Computed values

compound & symmetry & case & theory & remark & ΔE_sub [eV] \\
\hline
monoclinic Ag₅CuSn₂ & Pm & substitutional antimony on the tin site (site 2 of 2), 1-in-8 replacement & DFT (r2SCAN) & doubtful: it includes the strain energy of another functional's geometry & 0.2 \\
TiCuAl4 & I4/mmm & Si substituting for Al, 1 in 16 & PET-OMAD-S (machine-learned potential) & - & -0.6 \\
hexagonal HfWN₂ & P-6m2 & substitutional oxygen on the nitrogen site, 1-in-18 replacement & DFT (PBEsol) & - & -0.4 \\
alpha-KHF2 & I4/mcm & Ca substituting for K, 1 in 8 & BLYP & doubtful: it includes the strain energy of another functional's geometry & 0.8 \\
cubic copper(I) oxide & Pn-3m & substitutional chlorine on the oxygen site, 1-in-8 replacement & RPBE & doubtful: it includes the strain energy of another functional's geometry & 2.6 \\
FePt2Co & P4/mmm & Ga substituting for Fe, 1 in 8 & SevenNet-l3i5 (machine-learned potential) & - & -1.2 \\
ilmenite-type LN & R-3 & substitutional zinc on the lithium site, 1-in-8 replacement & DFT (PBEsol) & - & 3.0 \\
tetragonal Ac₂O₂BrCl & P4mm & substitutional iodine on the chlorine site, 1-in-4 replacement & DFT (LDA) & doubtful: it includes the strain energy of another functional's geometry & 1.3 \\
monoclinic InGaAl₂P₄ & Pm & substitutional lead on the indium site, 1-in-4 replacement & r²SCAN+D3(BJ) & doubtful: it includes the strain energy of another functional's geometry & 2.0 \\
Sn4S5Se2Te & Cm & As substituting for Se, 1 in 4 & r²SCAN+rVV10 & doubtful: it includes the strain energy of another functional's geometry & 1.5 \\
C15 ScAl₂ & Fd-3m & substitutional magnesium on the scandium site, 1-in-8 replacement & DFT (PBEsol) & - & 1.3 \\
monoclinic Si₃CGe₂ & Cm & substitutional nitrogen on the carbon site (site 2 of 2), 1-in-6 replacement & DFT (PBEsol) & - & -1.6 \\